Calculated properties

Compound & Case & Theory & Remark & Bader atomic charge q(Ir) in the electronic ground state [e] & Bader charge of Ir with the core hole (hole charge included) [e] \\
\hline
pristine Ir(111) & surface Ir atom (bonded to 9 Ir, and to Cl of the adsorbate; level with the adsorbate-free surface's top heavy atom; one of 3 alike) beside reacted ClF3 (split into Cl (on Ir) and 3 × F (on Ir)), at a coverage of 0.98/nm² & r²SCAN on r²SCAN+rVV10 geometries & other products may be lower & 0.09 & -0.07 \\